Calculated properties

## La4PAsSb2 (space group P2/m)
BEEF-vdW results
near-Fermi-level density of states (DOS, window half-width ≈ 0.4 eV): 0.189 states/eV per atom

## Cu2Sb2S5, Cd substituting for Sb in a sheet, 1 in 8
PBEsol results
near-Fermi-level density of states (DOS, window half-width ≈ 0.4 eV): 0.545 states/eV per atom